Simulation summary

orthorhombic Pd<sub>3</sub>B<sub>2</sub> (palladium boride) in Pbcn, #60 by DFT (r2SCAN) -> formation energy from the elements -0.1 eV/atom
rhombohedral intermetallic Mn<sub>3</sub>CoIr<sub>24</sub> in R-3m, #166 by DFT (r2SCAN) -> spin-spiral stabilization energy relative to the most stable collinear configuration 0.0 meV per magnetic atom, spin-spiral rotation angle per unit length 0 ° per nm, spin-spiral turn angle between the closest neighbors that turn, measured from collinear alignment 0.00 deg